Computed values

crystal  system  functional  Wiberg bond order from Cd to the ligand's carbonyl O  lowest Wiberg bond order from Cd to water  highest Wiberg bond order from Cd to water
aqueous [Cd(C5H7O2)(H2O)5]⁺  pentagonal bipyramidal, singlet, ligand bound by 2 carbonyl O; ligand, in any protonation state: acetylacetonate  ωB97M-V/SMD//B3LYP-D4 with no outer waters  0.11  0.07  0.10